Simulation summary

At the r2SCAN meta-GGA level, lithium interstitial close to the amorphous SiO₂/amorphous InGaZnO₄ interface (0.7 Å into the amorphous SiO2 from interface 2, bonded to 3 O at charge +1, Fermi level at the VBM of amorphous InGaZnO4, against bcc Li) (remark: one site in one model; not checked against measurements) shows a defect formation energy E_f for q = +1 of -4.15 eV.
At the LAK on r2SCAN geometries level, a Ga atom (with a share of the trapped electrons; neighbours O at 1.84, 1.88 and 1.92 Å; nearest metal Zn at 2.53 Å; 1.54 Å from the defect) at an O vacancy (charge 0; the missing O was bonded to 2 Ga and 2 Zn; nearest metals Ga at 1.5 Å, Zn at 1.5 Å, Ga at 1.9 Å, Zn at 2.9 Å and Ga at 3.5 Å) in gallium zinc oxide (amorphous, 1 Ga per 2 Zn) (remark: such values missed their lab check; a learned potential made the glass; the sign means little, as η is near 1) shows a C_Q (e²qQ/h) of ⁷¹Ga of 14.9 MHz and an EFG tensor asymmetry of 0.87.
At the LAK on r2SCAN geometries level, an O atom (bonded to 2 In, 1 Ga and 2 Zn; 3.61 Å from the defect) at interstitial H (charge +1; as a hydroxyl; nearest metals In at 2.4 Å, Zn at 2.5 Å, Zn at 2.6 Å, In at 2.6 Å and In at 2.6 Å) in a-InGaZnO (In:Ga:Zn = 3:1:1) (remark: such values missed their lab check; a learned potential made the glass) shows a C_Q(¹⁷O) of -1.61 MHz.
At the HISS level, substitutional C on an O site with added H near the amorphous Al₂O₃/amorphous InGaZn₄O₇ interface (at a depth of 1.9 Å in amorphous InGaZn₄O₇ from interface 1) (remark: one site in one model; one charge is only metastable; the glass itself may hold the carrier; the passivant doesn't stay bonded at the defect; includes a wider rearrangement of the stack; an unsure charge correction; the same calculation in HSE06 missed its lab check) shows a (+7/+5) charge transition level above the VBM of amorphous InGaZn₄O₇ of 3.80 eV and a (+5/+4) charge transition level above the VBM of amorphous InGaZn₄O₇ of 4.17 eV.